Calculated properties

copper tin oxide CuSnO2 (P4mm, No. 99) | PBE+D3(BJ) | electronic density of states near the Fermi level (within about 0.2 eV) 0.461 states/eV per atom | average Fermi velocity 3.225 10⁵ m/s
Sb2SeTe2 (R3m) | DFT (LDA) (remark: doubtful: it includes the strain energy of another functional's geometry) | formation energy from the elements -0.15 eV/atom